RbHS (P2<sub>1</sub>/m) was studied in r2SCAN, where its electron effective mass equals 0.42 electron masses. ThFeAsN (P4/nmm) was studied in r2SCAN, where its electron effective mass equals 0.72 electron masses. Within r2SCAN, AcZn<sub>3</sub>N<sub>3</sub> (P6<sub>3</sub>/m) is found to have an electron effective mass of 0.23 electron masses. Within r2SCAN, MgSn<sub>2</sub>WO<sub>6</sub> (R3m) is found to have an electron effective mass of 1.96 electron masses. Within r2SCAN, SrSnN<sub>2</sub> (I-42d) is found to have an electron effective mass of 0.27 electron masses. Cs<sub>2</sub>O (P-3m1) was studied in r²SCAN+rVV10, where its electron effective mass equals 0.40 electron masses. NaSnP (R3m) was studied in r2SCAN, where its electron effective mass equals 0.30 electron masses. Within r2SCAN, SrGeTeO<sub>6</sub> (P312) is found to have an electron effective mass of 0.49 electron masses. LiMg<sub>2</sub>InS<sub>4</sub> (P2/m) was studied in r2SCAN, where its electron effective mass equals 0.29 electron masses. Within r²SCAN+U, PbNi<sub>3</sub>O<sub>6</sub> (R3) is found to have an electron effective mass of 1.23 electron masses. Within r²SCAN+rVV10, Cu2FeGaTe4 (P-4m2) is found to have an electron effective mass of 1.01 electron masses. AsTe<sub>4</sub>I (P3m1) was studied in r²SCAN+rVV10, where its electron effective mass equals 0.25 electron masses. Within r2SCAN, ZnInPS (P-42<sub>1</sub>m) is found to have an electron effective mass of 0.14 electron masses. Within r2SCAN, Mg3ZnO4 (Pmn21) is found to have an electron effective mass of 0.35 electron masses. Within r²SCAN+D4, ScOI (Pmmn) is found to have an electron effective mass of 1.46 electron masses. Within r2SCAN, LaCd<sub>2</sub>SbO<sub>6</sub> (P2<sub>1</sub>) is found to have an electron effective mass of 0.32 electron masses. scheelite-type NaYMo<sub>2</sub>O<sub>8</sub> (I-4) was studied in r2SCAN, where its electron effective mass equals 2.32 electron masses. CaSnI<sub>4</sub> (Pmma) was studied in r2SCAN, where its electron effective mass equals 0.24 electron masses. Within r²SCAN+rVV10, ZnIn2S4 (R3m) is found to have an electron effective mass of 0.18 electron masses. Within r2SCAN, Ra<sub>2</sub>LuBiO<sub>6</sub> (Fm-3m) is found to have an electron effective mass of 0.32 electron masses. Ca2CuZn2P3 (P63/mmc) was studied in r2SCAN, where its electron effective mass equals 0.54 electron masses. Cu<sub>3</sub>Ga<sub>3</sub>Se<sub>4</sub>Br<sub>4</sub> (I222) was studied in r²SCAN+D4, where its electron effective mass equals 0.23 electron masses. double perovskite Ba2CdWO6 (Fm-3m) was studied in r2SCAN, where its electron effective mass equals 1.87 electron masses. Within r2SCAN, Mg<sub>2</sub>ScSbO<sub>6</sub> (R3) is found to have an electron effective mass of 0.54 electron masses. AgInP<sub>2</sub>Se<sub>6</sub> (R3) was studied in r²SCAN+rVV10, where its electron effective mass equals 0.25 electron masses. Within r2SCAN, CaAlTaO<sub>5</sub> (C2/c) is found to have an electron effective mass of 1.24 electron masses. Within r²SCAN+rVV10, B<sub>2</sub>AsS (P-3m1) is found to have an electron effective mass of 0.43 electron masses. Within r2SCAN, TaNbO<sub>4</sub>Cl<sub>2</sub> (Pm) is found to have an electron effective mass of 0.73 electron masses. AgAsS (Pnma) was studied in r²SCAN+D4, where its electron effective mass equals 0.29 electron masses. Cs<sub>2</sub>AgSbCl<sub>6</sub> double perovskite was studied in r²SCAN+rVV10, where its electron effective mass equals 0.37 electron masses. Within r2SCAN, Na<sub>4</sub>BiGaO<sub>6</sub> (C2) is found to have an electron effective mass of 0.42 electron masses. CaSnS<sub>2</sub> (I4<sub>1</sub>/amd) was studied in r2SCAN, where its electron effective mass equals 0.24 electron masses.